Computed values

As measured, MgO (Fm-3m) has an ionisation energy of 6.7 eV (MIES).
Q: What does HSE03 give for the (0 0 1) facet of magnesium oxide (MgO) in Fm-3m (slab thickness = 10.5 Å)?
A: The IP is 6.2 eV.

Q: What does HSE06@PBE give for a freestanding sheet of BiSbTe3 in R3m (1-layer-thick film) (remark: doubtful)?
A: The IP is 5.3 eV.

Q: What does PBE give for Ga2AlAsSb2 (0 1 0) in Imm2 (slab thickness = 8.6 Å)?
A: The IP is 4.7 eV.

Q: What does LDA give for BSbO4 (1 1 0) in I41/amd (slab thickness = 8.9 Å)?
A: The IP is 8.4 eV.